DFT results

Calculations on Zn2SSe (space group Cm) with r2SCAN yield a harmonic average of the effective mass of holes over crystal directions of 0.339 mₑ.

Calculations on ZrTaC$_{2}$ (space group Pmm2, #25) (-2.25% biaxial strain in the (001) plane) with PBEsol yield a volume per atom of 11.4 Å3/atom.